Task: estimate the hybrid DFT (HSE06) result for La4GaPS2 (P2/m, No. 10).
Answer: mean density of states in a window of roughly ±0.2 eV centred on EF 0.238 states/eV per atom

Task: estimate the r2SCAN+SOC result for YAuCu (I4mm, No. 107).
Answer: mean density of states in a window of roughly ±0.2 eV centred on EF 0.355 states/eV per atom and Fermi velocity averaged over the Fermi surface 6.301 10⁵ m/s

Task: estimate the hybrid DFT (HSE06) result for ScHf2Cu3 (P4/mmm, No. 123).
Answer: heat of formation -0.11 eV/atom

Q: What does DFT (PBEsol) give for Cd4SeTe3 (P-4m2, No. 115)?
A: The heat of formation is -0.42 eV/atom.

Q: What does DFT (PBEsol) give for La2YO3 (P-3m1, No. 164)?
A: The lowest zone-centre optic mode frequency (negative when imaginary) is 106.9 1/cm.

Task: estimate the HISS result for Ta3NbW2 (P4/mmm, No. 123).
Answer: mean density of states in a window of roughly ±0.2 eV centred on EF 0.746 states/eV per atom

Task: estimate the DFT (PBEsol) result for MnPt8 (I4/mmm, No. 139).
Answer: bulk elastic modulus 269 GPa

Task: estimate the hybrid DFT (HSE06) result for AgHg2BSe3S (Pmn21).
Answer: atomic volume 23.3 Å^3/atom